Simulation summary

Q: What does r²SCAN+rVV10 shifted to the HSE06 gap give for Pr4O3I4 [Pmm2]?
A: The refractive index n (λ → ∞) is 2.43, the optical permittivity ε_opt is 5.91, the refractive index n (λ = 589 nm) is 2.23, the birefringence in the long-wavelength limit is 0.187, the birefringence value (Δn) at λ = 589 nm is 0.731 and the direct absorption edge (α = 1 μm⁻¹) is 1.68 eV.

Task: estimate the r²SCAN shifted to the HSE06 gap result for spinel Cu2GeO4 [I41/amd].
Answer: refractive index n (λ → ∞) 2.03, optical permittivity ε_opt 4.13, refractive index n (λ = 589 nm) 2.10, birefringence in the long-wavelength limit 0.267, birefringence value (Δn) at λ = 589 nm 0.316 and Abbe number 20

Q: What does r²SCAN+rVV10 shifted to the HSE06 gap give for C30H30HgN4 [P-1]?
A: The refractive index n (λ → ∞) is 1.95, the optical permittivity ε_opt is 3.81, the refractive index n (λ = 589 nm) is 2.14, the birefringence in the long-wavelength limit is 0.661, the birefringence value (Δn) at λ = 589 nm is 1.021 and the direct absorption edge (α = 1 μm⁻¹) is 2.52 eV.

Q: What does r²SCAN+rVV10 shifted to the HSE06 gap give for LaInSn2Br8 [P2/m]?
A: The refractive index n (λ → ∞) is 2.17, the optical permittivity ε_opt is 4.69, the refractive index n (λ = 589 nm) is 2.31, the birefringence in the long-wavelength limit is 0.026, the birefringence value (Δn) at λ = 589 nm is 0.023 and the direct absorption edge (α = 1 μm⁻¹) is 2.84 eV.

Task: estimate the r²SCAN shifted to the HSE06 gap result for RbPbPaO5 [C2/c].
Answer: refractive index n (λ → ∞) 1.95, optical permittivity ε_opt 3.82, refractive index n (λ = 589 nm) 2.03, birefringence in the long-wavelength limit 0.045, birefringence value (Δn) at λ = 589 nm 0.054 and Abbe number 15

Q: What does r²SCAN shifted to the HSE06 gap give for YAg3F6 [R-3c]?
A: The refractive index n (λ → ∞) is 1.65, the optical permittivity ε_opt is 2.72, the refractive index n (λ = 589 nm) is 1.67, the birefringence in the long-wavelength limit is 0.047, the birefringence value (Δn) at λ = 589 nm is 0.053 and the Abbe number is 38.

Q: What does r²SCAN shifted to the HSE06 gap give for Tl2Cr2TeS6 [C2/m]?
A: The refractive index n (λ → ∞) is 3.29, the optical permittivity ε_opt is 10.8, the refractive index n (λ = 589 nm) is 3.17, the birefringence in the long-wavelength limit is 0.216, the birefringence value (Δn) at λ = 589 nm is 0.450 and the direct absorption edge (α = 1 μm⁻¹) is 1.36 eV.

Task: estimate the r²SCAN+rVV10 shifted to the HSE06 gap result for C14H6Br2S4 [P21/c].
Answer: refractive index n (λ → ∞) 2.20, optical permittivity ε_opt 4.84, refractive index n (λ = 589 nm) 2.61, birefringence in the long-wavelength limit 0.896, birefringence value (Δn) at λ = 589 nm 1.689 and direct absorption edge (α = 1 μm⁻¹) 2.53 eV

Q: What does r²SCAN+U shifted to the HSE06 gap give for CoMnIO6 [P-31c]?
A: The refractive index n (λ → ∞) is 2.16, the optical permittivity ε_opt is 4.65, the refractive index n (λ = 589 nm) is 2.25, the birefringence in the long-wavelength limit is 0.146, the birefringence value (Δn) at λ = 589 nm is 0.169 and the Abbe number is 15.

Task: estimate the r²SCAN shifted to the HSE06 gap result for CsSr(N3)3 [C2/c].
Answer: refractive index n (λ → ∞) 1.83, optical permittivity ε_opt 3.36, refractive index n (λ = 589 nm) 1.88, birefringence in the long-wavelength limit 0.598, birefringence value (Δn) at λ = 589 nm 0.656 and Abbe number 26

Q: What does r²SCAN+rVV10 shifted to the HSE06 gap give for CsLiYCl5 [C2/c]?
A: The refractive index n (λ → ∞) is 1.64, the optical permittivity ε_opt is 2.70, the refractive index n (λ = 589 nm) is 1.66, the birefringence in the long-wavelength limit is 0.023, the birefringence value (Δn) at λ = 589 nm is 0.025 and the Abbe number is 43.

Q: What does r²SCAN+rVV10 shifted to the HSE06 gap give for C6H18I6N2Pb [P21/c]?
A: The refractive index n (λ → ∞) is 2.00, the optical permittivity ε_opt is 4.00, the refractive index n (λ = 589 nm) is 2.12, the birefringence in the long-wavelength limit is 0.127, the birefringence value (Δn) at λ = 589 nm is 0.135 and the Abbe number is 9.8.

Task: estimate the r²SCAN shifted to the HSE06 gap result for Dy2Be2GeO7 [P-421m].
Answer: refractive index n (λ → ∞) 1.83, optical permittivity ε_opt 3.36, refractive index n (λ = 589 nm) 1.85, birefringence in the long-wavelength limit 0.030, birefringence value (Δn) at λ = 589 nm 0.032 and Abbe number 58

Task: estimate the r²SCAN shifted to the HSE06 gap result for Rb2ZnSn [Cmcm].
Answer: refractive index n (λ → ∞) 3.04, optical permittivity ε_opt 9.23, refractive index n (λ = 589 nm) 4.27, birefringence in the long-wavelength limit 0.600, birefringence value (Δn) at λ = 589 nm 1.666 and direct absorption edge (α = 1 μm⁻¹) 1.02 eV

Task: estimate the r²SCAN shifted to the HSE06 gap result for K2PbTeO6 [R3].
Answer: refractive index n (λ → ∞) 1.85, optical permittivity ε_opt 3.41, refractive index n (λ = 589 nm) 1.90, birefringence in the long-wavelength limit 0.090, birefringence value (Δn) at λ = 589 nm 0.108 and Abbe number 20

Q: What does r²SCAN shifted to the HSE06 gap give for weberite-type Gd3NbO7 [Cmcm]?
A: The refractive index n (λ → ∞) is 2.12, the optical permittivity ε_opt is 4.47, the refractive index n (λ = 589 nm) is 2.17, the birefringence in the long-wavelength limit is 0.029, the birefringence value (Δn) at λ = 589 nm is 0.034 and the Abbe number is 31.

Q: What does r²SCAN+rVV10 shifted to the HSE06 gap give for tetradymite-type Bi2Te2Se?
A: The refractive index n (λ → ∞) is 4.53, the optical permittivity ε_opt is 20.5, the refractive index n (λ = 589 nm) is 6.62, the birefringence in the long-wavelength limit is 0.282, the birefringence value (Δn) at λ = 589 nm is 1.127 and the direct absorption edge (α = 1 μm⁻¹) is 1.12 eV.

Q: What does r²SCAN+U shifted to the HSE06 gap give for Sr2MnMoO6 [P21/c]?
A: The refractive index n (λ → ∞) is 2.29, the optical permittivity ε_opt is 5.24, the refractive index n (λ = 589 nm) is 2.53, the birefringence in the long-wavelength limit is 0.008, the birefringence value (Δn) at λ = 589 nm is 0.034 and the direct absorption edge (α = 1 μm⁻¹) is 2.36 eV.

Task: estimate the r²SCAN+rVV10 shifted to the HSE06 gap result for 1T-ZrS2.
Answer: refractive index n (λ → ∞) 2.84, optical permittivity ε_opt 8.09, refractive index n (λ = 589 nm) 3.30, birefringence in the long-wavelength limit 0.388, birefringence value (Δn) at λ = 589 nm 0.537 and direct absorption edge (α = 1 μm⁻¹) 2.50 eV
In the lab, it shows a refractive index of 3.14 (at 589 nm, middle principal value) and an electronic permittivity of 9.23 (in the basal plane, infrared reflectivity).

Task: estimate the r²SCAN+rVV10 shifted to the HSE06 gap result for RbIn3S5 [P2/m].
Answer: refractive index n (λ → ∞) 2.40, optical permittivity ε_opt 5.78, refractive index n (λ = 589 nm) 2.56, birefringence in the long-wavelength limit 0.071, birefringence value (Δn) at λ = 589 nm 0.078 and direct absorption edge (α = 1 μm⁻¹) 2.65 eV

Q: What does r²SCAN+rVV10 shifted to the HSE06 gap give for Tl2SrCaCl6 [R3]?
A: The refractive index n (λ → ∞) is 1.80, the optical permittivity ε_opt is 3.23, the refractive index n (λ = 589 nm) is 1.83, the birefringence in the long-wavelength limit is 0.025, the birefringence value (Δn) at λ = 589 nm is 0.027 and the Abbe number is 30.

Q: What does r²SCAN+U+rVV10 shifted to the HSE06 gap give for SrPbMnCl6 [P-31c]?
A: The refractive index n (λ → ∞) is 1.85, the optical permittivity ε_opt is 3.42, the refractive index n (λ = 589 nm) is 1.89, the birefringence in the long-wavelength limit is 0.032, the birefringence value (Δn) at λ = 589 nm is 0.033 and the Abbe number is 27.

Task: estimate the r²SCAN shifted to the HSE06 gap result for Ba3Hf2ZrO9 [P-3m1].
Answer: refractive index n (λ → ∞) 2.02, optical permittivity ε_opt 4.08, refractive index n (λ = 589 nm) 2.06, birefringence in the long-wavelength limit 0.000, birefringence value (Δn) at λ = 589 nm 0.000 and Abbe number 40

Q: What does r²SCAN shifted to the HSE06 gap give for Li8USe6 [R-3]?
A: The refractive index n (λ → ∞) is 2.11, the optical permittivity ε_opt is 4.47, the refractive index n (λ = 589 nm) is 2.19, the birefringence in the long-wavelength limit is 0.026, the birefringence value (Δn) at λ = 589 nm is 0.034 and the Abbe number is 19.